DFT results

Task: estimate the r2SCAN result for TaSi2 (tantalum disilicide) (space group P6_222, no. 180) (C40-type, [10-10] tensile loading, transverse and shear stresses relaxed) (remark: this method missed its lab check).
Answer: ideal strength in tension (first peak of the true stress vs. strain curve) 25.6 GPa and ratio of theoretical strength to Young's modulus (σth/E) 0.072

Task: estimate the RPBE result for Mo5Si3 (pentamolybdenum trisilicide) (space group I4/mcm, no. 140) (W5Si3-type, uniaxial tension along [110], other stress components relaxed) (remark: the same calculation in r2SCAN missed its lab check; in r2SCAN an instability sets in before the peak).
Answer: ideal strength in tension (first peak of the true stress vs. strain curve) 25.5 GPa